Simulation summary

adsorbate-free Pt(111), one impact of a neutral 4 eV Xe atom, target at 0 K, bombarded at 45° to the normal, line of incidence 0.44 and 1.89 Å from two Pt atoms in the top surface plane
functional: r2SCAN molecular dynamics
remark: not checked against measurements; one trajectory, not a mean
kinetic energy of the scattered Xe: 2.48 eV
energy ratio E1/E0 of the scattered Xe projectile: 61.9 %
final polar angle of the scattered Xe atom relative to the surface normal: 52 degrees
scattering angle of reflected Xe relative to the incident direction: 83 degrees